DFT (PBEsol) run on hcp Ru Σ7 (0001) twist grain boundary containing O, one segregated atom for every 1.33 nm² of boundary (remark: the same calculation in r2SCAN missed its lab check) finished: segregation energy from an interstitial site in bulk Ru (negative if bound) (most stable site) = -1.31 eV